DFT results

When I_Se (2-fold site) in LiPSe2 [Cc] (ε_biaxial = +2.4%, strain plane (100) in the ordered-cell basis, doping level 1/16) is calculated with PBE, the substitution energy E_sub is 0.74 eV.
When Si substituting for As in Ca4BiAs [I4mm] (1 in 5) is calculated with PBEsol, the substitution energy E_sub is 1.70 eV.
We ran PBE on Al_Si in beta-trisilicon tetranitride (1/12 substitution) and found that its substitution energy E_sub is 1.34 eV.
We ran PBE on Sn substituting for N in Ga2NAs [R3m] (1 in 7) (remark: doubtful: it includes the strain energy of another functional's geometry) and found that its substitution energy E_sub is -0.01 eV.
We ran r²SCAN on Hf substituting for Na in BaNaP6 [Cm] (1 in 4) (remark: doubtful: it includes the strain energy of another functional's geometry) and found that its substitution energy E_sub is -0.32 eV.
We ran PBE+D3 on Pb_Ga in a sheet of ordered Al0.5Ga0.5Cl3 (1/4 substitution) (remark: doubtful: it includes the strain energy of another functional's geometry) and found that its substitution energy E_sub is 1.55 eV.
We ran r²SCAN on Se substituting for N (next to 2 Hf, 2 Ti and 2 Zr) in Hf2ZrTiN4 [I4/mmm] (1 in 16) (remark: doubtful: it includes the strain energy of another functional's geometry) and found that its substitution energy E_sub is 4.51 eV.
When Hf_W in C3Mo2W [P-6m2] (1/4 substitution) is calculated with LDA, the substitution energy E_sub is 0.72 eV.
We ran PBEsol on Si_Ga in ordered ScIn0.5Ga0.5O3 [R3] (1/4 substitution) and found that its substitution energy E_sub is -0.37 eV.
When S_P (8-fold site) in P4Sr3 [Cc] (1/16 substitution) is calculated with r²SCAN+D3(BJ) (remark: doubtful: it includes the strain energy of another functional's geometry), the substitution energy E_sub is -0.28 eV.
When Ga_Sn in ordered Sn0.5Si1.5GeC [R3m] (1/4 substitution) is calculated with rSCAN (remark: doubtful: it includes the strain energy of another functional's geometry), the substitution energy E_sub is -0.94 eV.
We ran PET-MAD-S 1.6+D3(BJ) (machine-learned potential) on Al_Hg in Hg2Te3Zn [C2] (1/8 substitution) and found that its substitution energy E_sub is -0.15 eV.
When Zn substituting for Hg in HgTe [P3221] (1 in 12) is calculated with PET-OMAD-S (machine-learned potential), the substitution energy E_sub is -0.26 eV.
When Ga substituting for Mg in beta-MgCl2 [P-3m1] (1 in 9) is calculated with PET-OMat-S+D3(BJ) (machine-learned potential), the substitution energy E_sub is 3.65 eV.
We ran rev-vdW-DF2 on Al_Sn (site 2 of 2) in Ge3Si2Sn [P1] (1/4 substitution) (remark: doubtful: it includes the strain energy of another functional's geometry) and found that its substitution energy E_sub is -0.25 eV.
We ran PBE+D3(BJ) on Li_Cu in CaCu2O3 [Pmmn] (1/8 substitution) (remark: doubtful: it includes the strain energy of another functional's geometry) and found that its substitution energy E_sub is -2.42 eV.
We ran PBEsol on Sb_Ge (site 2 of 2) in GePt2 [P31m] (1/9 substitution) (remark: doubtful: it includes the strain energy of another functional's geometry) and found that its substitution energy E_sub is 0.89 eV.
When Ag_Mg in Cu3MgS2Se2 [P3m1] (1/4 substitution) is calculated with PBE (remark: doubtful: it includes the strain energy of another functional's geometry), the substitution energy E_sub is 3.04 eV.
We ran PBEsol+D3 on C_N in w-indium mononitride (1/18 substitution) (remark: doubtful: it includes the strain energy of another functional's geometry) and found that its substitution energy E_sub is 3.65 eV.
We ran MS2 on V substituting for Ti (site 1 of 2) in Ti2Si3C5 [P3m1] (1 in 6) (remark: doubtful: it includes the strain energy of another functional's geometry) and found that its substitution energy E_sub is 0.97 eV.
We ran SevenNet-l3i5 (machine-learned potential) on Pt substituting for Au in AuLi3 [Fm-3m] (1 in 8) and found that its substitution energy E_sub is -0.07 eV.
When Zn substituting for B in BAlSb2 [R3m] (1 in 7) is calculated with WC (remark: doubtful: it includes the strain energy of another functional's geometry), the substitution energy E_sub is -1.45 eV.
We ran PET-OMat-S (machine-learned potential) on As_Sb in zinc-blende gallium(III) antimonide (1/16 substitution) and found that its substitution energy E_sub is -0.26 eV.
We ran PET-OMAD-S (machine-learned potential) on Hf_Nb in AlB2-type niobium diboride [P6/mmm] (biaxial ε∥ = +1.2% on (0001), doping level 1/8) and found that its substitution energy E_sub is -0.95 eV.